Calculated properties

Q: What does GGA-PBEsol give for orthorhombic AuRb3Br2 (Immm)?
A: The mean clamped-ion dielectric constant is 2.962 and the orientationally averaged refractive index in the long-wavelength limit is 1.721.